Computed values

a free-standing (001) film of 6 cation layers cut from polar orthorhombic (Pca21) HfO2, polar axis c, 1×2 cell, with 2 × (OH⁻ added on the positive face and H⁺ added on the negative face), doped with 1 Ba for Hf and 1 O vacancy per 52 Å² cell, dopants in the outermost cation layer at the polarization's negative face; PBEsol on r²SCAN+rVV10 geometries (remark: the same calculation in r2SCAN+rVV10 missed its lab check; the doped film is only metastable with the dopants in the middle; includes a lasting rearrangement of the host with the dopants in the middle); segregation energy from the film's middle (negative if favorable) -2.584 eV per Ba